r²SCAN+rVV10 gives rhombohedral Th3N4 in R-3m, rhombohedral a magnetic moment of 0.00 μB/atom.
r2SCAN gives monoclinic Mg4Au2In5 in P2/m, monoclinic a magnetic moment of 0.00 μB/atom.
r²SCAN+U gives trigonal Ba2AlV2F11 in P32, trigonal a magnetic moment of 0.00 μB/atom.
PBEsol gives marcasite-type NiSe2 a magnetic moment of 0.00 μB/atom.
HSEsol gives MgTa2O6 in Pnma a magnetic moment of 0.00 μB/atom.
r²SCAN+D4 gives monoclinic SiTeS in P21/c, monoclinic a magnetic moment of 0.00 μB/atom.
r²SCAN+rVV10 predicts that monoclinic Ca3(AsO4)2 in P21/c, monoclinic has a magnetic moment of 0.00 μB/atom.
r2SCAN gives rhombohedral YCu3Se3 in R-3, rhombohedral a magnetic moment of 0.00 μB/atom.
r2SCAN gives BaPd8As4 in I4/m a magnetic moment of 0.00 μB/atom.
PBEsol predicts that Sc6Se2S3 in C2/m has a magnetic moment of 0.00 μB/atom.
r²SCAN+rVV10 predicts that tetragonal Y3Cu2 in P4/mbm, tetragonal has a magnetic moment of 0.00 μB/atom.
r²SCAN+rVV10 gives tetragonal CuMg2AlTe4 in I-42m, tetragonal a magnetic moment of 0.00 μB/atom.
r²SCAN+U predicts that BaV3O8 in P21/m has a magnetic moment of 0.00 μB/atom.
r²SCAN+U predicts that SrCu2(SeO3)2Cl2 in P21 has a magnetic moment of 0.00 μB/atom.
r2SCAN predicts that tetragonal Rb2BaPt2(CN)8 in P4/mmm, tetragonal has a magnetic moment of 0.00 μB/atom.
r2SCAN gives orthorhombic K2PtO2 in Immm, orthorhombic a magnetic moment of 0.00 μB/atom.
r2SCAN predicts that orthorhombic Ba3Cu2O5 in Immm, orthorhombic has a magnetic moment of 0.00 μB/atom.
r2SCAN gives monoclinic Th5Pd2 in C2/c, monoclinic a magnetic moment of 0.00 μB/atom.
r²SCAN+U predicts that alpha-NiMoO4 (remark: the magnetic order is undecided) has a magnetic moment of 0.33 μB/atom.
r2SCAN gives hexagonal Sc7P3 in P63mc, hexagonal (remark: the magnetic order is undecided) a magnetic moment of 0.11 μB/atom.
r2SCAN predicts that Zr2CBi in P63/mmc has a magnetic moment of 0.00 μB/atom.
r2SCAN gives trigonal Ti4Al2CO in P-3m1, trigonal a magnetic moment of 0.00 μB/atom.
r²SCAN+U gives monoclinic K2CrO3 in C2/c, monoclinic (remark: the magnetic order is undecided) a magnetic moment of 0.33 μB/atom.
r2SCAN predicts that Cu2ZnGeTe4 in Pmn21 has a magnetic moment of 0.00 μB/atom.